We ran r2SCAN on HSE06 geometries on Sn substituting for Ga neighboring N substituting for O in β-gallium oxide (charge +1, spin 1/2, on the Ga site with 6 O at a mean 2.00 Å and the O site with 3 Ga at a mean 1.87 Å, about Cs symmetry, nucleus: N with 2 Ga at 1.89 Å and 1 Sn at 2.05 Å, part of the defect and with the most spin) (remark: in a test radical the isotropic part was over 25% off the all-electron value) and found that its isotropic ¹⁴N hyperfine coupling a is 61.4 MHz and its axial ¹⁴N hyperfine coupling b (A∥ = a + 2b) is 40.8 MHz.
We ran r2SCAN ΔSCF on r2SCAN+rVV10 geometries on a Cl atom (bonded to 3 W of the surface) of reacted SiCl2 (split into ClSi (on W) and Cl (on W)) on clean W(110) surface (areal coverage of 0.88 per square nanometer) (remark: its lab check passed, but had no case like this; other products may be lower) and found that its core-level Cl 2p3/2 binding energy (from the Fermi level, calibrated to one measured line) is 199.57 eV.